First-principles data

[HSE] tetragonal Ni5Ga2Sb (space group I4/mmm, no. 139), Ga_Sb^{×}, calculated in a cell of 32 atoms: density of states within about 0.4 eV of the Fermi energy = 0.347 states/eV per atom